Calculated properties

At the GGA-PBEsol level, ZrTaC2 (space group #166) ([0001] axis strained uniaxially by -1.2%) shows a volume per atom of 11.7 Å³ per atom.